indium-doped Si₃Ge (P-4m2) containing 3.8×10²⁰ cm⁻³ of substitutional In_Si (1.04% of that sublattice), ordered alloy, periodic array of neutral dopants, site beside 2 Si and 2 Ge, at the undoped r2SCAN lattice, site symmetry mm2, no spin-orbit coupling by r2SCAN meta-GGA (remark: the same calculation in HSE06 missed its lab check; another form is close in energy, and other methods may prefer it) => Drude optical mass parallel to c for the rigid valence bands of the undoped host with the same number of holes 0.322 m_0, rigid-band basal-plane (⊥ c) hole optical mass of the dopant-free host at the same carrier concentration 0.325 m_0
aluminum-doped Si₃Ge (P-4m2) containing 3.8×10²⁰ cm⁻³ of substitutional Al_Si (1.04% of that sublattice), ordered alloy, periodic array of neutral dopants, site beside 2 Si and 2 Ge, at the undoped r2SCAN lattice, site symmetry mm2, no spin-orbit coupling by LAK on r²SCAN geometries (remark: the same calculation in HSE06 missed its lab check; another form is close in energy, and other methods may prefer it) => Drude optical mass parallel to c for the rigid valence bands of the undoped host with the same number of holes 0.338 m_0, rigid-band basal-plane (⊥ c) hole optical mass of the dopant-free host at the same carrier concentration 0.341 m_0
P-substituted 2H-WS₂ (P63/mmc, 1% of S replaced, N_P = 3.7×10²⁰ cm⁻³), layered bulk crystal, periodic neutral dopants, pristine r2SCAN+rVV10 cell, no SOC by r²SCAN on r²SCAN+rVV10 geometries (remark: the same calculation in HSE06 missed its lab check) => Drude optical mass parallel to c for the rigid valence bands of the undoped host with the same number of holes 0.788 m_0, rigid-band basal-plane (⊥ c) hole optical mass of the dopant-free host at the same carrier concentration 0.679 m_0
GaN in the P63mc structure containing 6.1×10²⁰ oxygen impurities per cubic centimeter on 1.39% of the nitrogen lattice positions, periodic dopants in the neutral charge state, lattice vectors of the r2SCAN-relaxed undoped host, spin-orbit effects omitted by r2SCAN meta-GGA (remark: the same calculation in HSE06 missed its lab check) => optical effective mass along the c axis (undoped host, rigid bands, same electron concentration) 0.343 m_0, in-plane (⊥ c) electron optical mass for the rigid-band host at equal carrier concentration 0.386 m_0
GaN in the P63mc structure containing 9.2×10²⁰ magnesium impurities per cubic centimeter on 2.08% of the gallium lattice positions, periodic dopants in the neutral charge state, lattice vectors of the r2SCAN-relaxed undoped host, spin-orbit effects omitted by r2SCAN meta-GGA (remark: the same calculation in HSE06 missed its lab check) => Drude optical mass parallel to c for the rigid valence bands of the undoped host with the same number of holes 1.48 m_0, rigid-band basal-plane (⊥ c) hole optical mass of the dopant-free host at the same carrier concentration 1.44 m_0
GaN (P63mc) with Ge on 2.08% of the Ga sites (9.2×10²⁰ cm⁻³), periodic array of neutral dopants, at the undoped r2SCAN lattice, no spin-orbit coupling by HSE06 on r²SCAN geometries (remark: this method missed its lab check) => optical effective mass along the c axis (undoped host, rigid bands, same electron concentration) 0.376 m_0, in-plane (⊥ c) electron optical mass for the rigid-band host at equal carrier concentration 0.423 m_0
aluminum-doped Si₃Ge (P-4m2) containing 3.8×10²⁰ cm⁻³ of substitutional Al_Ge (3.12% of that sublattice), ordered alloy supercell, periodic charge-neutral doping, pristine r2SCAN lattice constants, SOC not included by LAK on r²SCAN geometries (remark: the same calculation in HSE06 missed its lab check) => Drude optical mass parallel to c for the rigid valence bands of the undoped host with the same number of holes 0.338 m_0, rigid-band basal-plane (⊥ c) hole optical mass of the dopant-free host at the same carrier concentration 0.341 m_0
2H-WS2 (P63/mmc) with V on 2% of the W sites (3.7×10²⁰ cm⁻³), bulk layered crystal, periodic array of neutral dopants, at the undoped r2SCAN+rVV10 lattice, no spin-orbit coupling by TASK on r²SCAN+rVV10 geometries (remark: the same calculation in HSE06 missed its lab check) => Drude optical mass parallel to c for the rigid valence bands of the undoped host with the same number of holes 0.768 m_0, rigid-band basal-plane (⊥ c) hole optical mass of the dopant-free host at the same carrier concentration 0.651 m_0
4H-SiC (P63mc) with a substitutional B concentration of 3.0×10²¹/cm³ (6.25% of Si lattice sites), neutral dopant in a periodic supercell, hexagonal site with 4 C neighbors, undoped r2SCAN lattice parameters, 3m site symmetry, without SOC by HSE06 on r²SCAN geometries (remark: this method missed its lab check; another form is close in energy, and other methods may prefer it) => Drude optical mass parallel to c for the rigid valence bands of the undoped host with the same number of holes 1.03 m_0, rigid-band basal-plane (⊥ c) hole optical mass of the dopant-free host at the same carrier concentration 1.12 m_0
4H-SiC (P63mc) with P on 2.08% of the C sites (1.0×10²¹ cm⁻³), periodic array of neutral dopants, site beside 4 Si (hexagonal), at the undoped r2SCAN lattice, site symmetry 3m, no spin-orbit coupling by LAK on r²SCAN geometries (remark: the same calculation in HSE06 missed its lab check; another form is close in energy, and other methods may prefer it) => optical effective mass along the c axis (undoped host, rigid bands, same electron concentration) 0.625 m_0, in-plane (⊥ c) electron optical mass for the rigid-band host at equal carrier concentration 0.387 m_0
As-substituted 2H-MoSe₂ (P63/mmc, 1% of Se replaced, N_As = 3.2×10²⁰ cm⁻³), layered bulk crystal, periodic neutral dopants, pristine r2SCAN+rVV10 cell, no SOC by LAK on r²SCAN+rVV10 geometries (remark: the same calculation in HSE06 missed its lab check) => Drude optical mass parallel to c for the rigid valence bands of the undoped host with the same number of holes 1.14 m_0, rigid-band basal-plane (⊥ c) hole optical mass of the dopant-free host at the same carrier concentration 0.869 m_0
gallium-doped Si₃Ge (P-4m2) containing 2.5×10²⁰ cm⁻³ of substitutional Ga_Ge (2.08% of that sublattice), ordered alloy supercell, periodic charge-neutral doping, pristine r2SCAN lattice constants, SOC not included by TASK on r²SCAN geometries (remark: the same calculation in HSE06 missed its lab check) => Drude optical mass parallel to c for the rigid valence bands of the undoped host with the same number of holes 0.284 m_0, rigid-band basal-plane (⊥ c) hole optical mass of the dopant-free host at the same carrier concentration 0.287 m_0
4H-SiC (P63mc) with a substitutional B concentration of 1.3×10²¹/cm³ (2.78% of Si lattice sites), neutral dopant in a periodic supercell, hexagonal site with 4 C neighbors, undoped r2SCAN lattice parameters, 3m site symmetry, without SOC by TASK on r²SCAN geometries (remark: the same calculation in HSE06 missed its lab check; another form is close in energy, and other methods may prefer it) => Drude optical mass parallel to c for the rigid valence bands of the undoped host with the same number of holes 0.923 m_0, rigid-band basal-plane (⊥ c) hole optical mass of the dopant-free host at the same carrier concentration 1.07 m_0
P63mc phase of ZnO incorporating 1.2×10²¹ B atoms per cm³ in place of 2.78% of its Zn atoms, periodic dopants in the neutral charge state, lattice vectors of the r2SCAN-relaxed undoped host, spin-orbit effects omitted by LAK on r²SCAN geometries (remark: the same calculation in HSE06 missed its lab check) => optical effective mass along the c axis (undoped host, rigid bands, same electron concentration) 0.458 m_0, in-plane (⊥ c) electron optical mass for the rigid-band host at equal carrier concentration 0.475 m_0
P-substituted 4H-SiC (P63mc, dopant concentration 7.6×10²⁰ cm⁻³, 1.56% of C positions), neutral dopant in a periodic supercell, hexagonal site with 4 Si neighbors, undoped r2SCAN lattice parameters, 3m site symmetry, without SOC by LAK on r²SCAN geometries (remark: the same calculation in HSE06 missed its lab check; another form is close in energy, and other methods may prefer it) => optical effective mass along the c axis (undoped host, rigid bands, same electron concentration) 0.566 m_0, in-plane (⊥ c) electron optical mass for the rigid-band host at equal carrier concentration 0.388 m_0
Hf-substituted InGaZnO₄ (R3m, 11.1% of the Ga sublattice, 1.4×10²¹ cm⁻³), layered Ga/Zn ordering, periodically repeated neutral impurities, r2SCAN lattice of the pure host crystal, spin-orbit coupling not included by TASK on r²SCAN geometries (remark: the same calculation in HSE06 missed its lab check) => optical effective mass along the c axis (undoped host, rigid bands, same electron concentration) 0.557 m_0, in-plane (⊥ c) electron optical mass for the rigid-band host at equal carrier concentration 0.444 m_0